Calculated properties

* HfCoIn (Cmcm, no. 63): r²SCAN net spin moment 0.0 μB per atom
* Ba2GdGaS5 (P-1, no. 2): r2SCAN+rVV10 net spin moment 0.0 μB per atom
* Ni2RhPd (P4/mmm): r²SCAN net spin moment 0.8 μB per atom
* HfCr6P4 (P-6m2): r²SCAN net spin moment 0.1 μB per atom